Simulation summary

[r2SCAN+rVV10] In-Ga-Zn-O glass (cation ratio In:Ga:Zn = 38:36:26) (remark: a learned potential made the glass): density = 6.082 g/cm³, Young's modulus = 104.571 GPa, mean coordination of the cations = 4.866, mean bond length = 2.029 Å, formation energy = -1.809 eV/atom
[r2SCAN] Ni–Hf–Co–N glass (65 at.% Ni, 16 at.% Hf, 9 at.% Co and 10 at.% N) (remark: a learned potential made the glass): harmonic heat capacity (500 K) = 0.324 J/(g K), harmonic heat capacity (600 K) = 0.328 J/(g K)